crystal  space group  system  functional  remark  result
CdZn7Te8  Cm  substitutional aluminum on the zinc site (site 6 of 7), substituted fraction x = 1/21  HSE06  doubtful: it includes the strain energy of another functional's geometry  substitution energy 1.59 eV
GaS (gallium(II) sulfide)  R-3m  substitutional mercury on the gallium site, substituted fraction x = 1/14  r²SCAN+D3(BJ)  -  substitution energy 1.89 eV
Ba2Mg3Al  R-3m  substitutional tin on the aluminum site, substituted fraction x = 1/4  WC  -  DOS within ~0.4 eV of E_F 0.798 states/eV per atom
BaCuAs  I41md  (110)-oriented surface, slab thickness = 4.7 Å  rev-vdW-DF2  -  E_vac − E_VBM 3.03 eV
Bi2Sb3GaTe9  Cm  freestanding sheet, 1 layer thick  HSE06+D3(BJ)  doubtful: this k-mesh is coarse for a metal  E_vac − E_VBM 5.29 eV
NbIr2Cu  I4/mmm  (100)-oriented surface, slab thickness = 7.9 Å  PBEsol  -  work function φ 4.71 eV
Li4SSe  P4/mmm  (101) surface, 13.4 Å film  HSE06  -  electron affinity (EA) 1.02 eV
VIr5  Cmmm  (010)-oriented surface, slab thickness = 11.4 Å  r²SCAN+SOC  doubtful: it includes the strain energy of another functional's geometry  surface formation energy 2.84 J m-2
MgSiPAs  Cc  -  HSE06  -  effective mass of electrons 0.34 mₑ
In2AlGa2P3S3  Pmm2  -  vdW-DF  -  average volume per atom 25.1 Å³/atom
CuTeSe  P213  -  LDA  -  DOS within ~0.4 eV of E_F 0.620 states/eV per atom
Ga3Al3N4As2  P3m1  neutral gallium vacancy (next to 4 N), supercell of 36 atoms  LDA  -  DOS within ~0.4 eV of E_F 0.104 states/eV per atom
hexagonal tricobalt nitride  -  substitutional arsenic on the nitrogen site, 25% As substitution  PBEsol  -  DOS within ~0.4 eV of E_F 1.257 states/eV per atom; spin polarization around the Fermi energy -44.95 %; total spin magnetic moment of the cell 10.78 Bohr magnetons; largest atomic spin magnetic moment 1.283 Bohr magnetons
Sr10Si10O  C2/m  substitutional calcium on the strontium site (14-fold site), substituted fraction x = 1/20  rMS-RPBEl  -  DOS within ~0.4 eV of E_F 0.284 states/eV per atom
TaSnPtS6  -  neutral sulfur vacancy (next to 1 Ta) in a sheet, supercell of 27 atoms  PBEsol  doubtful  work function φ 5.11 eV
YFBr2  -  neutral yttrium vacancy in a sheet, supercell of 36 atoms  PBEsol  -  electron affinity (EA) 6.49 eV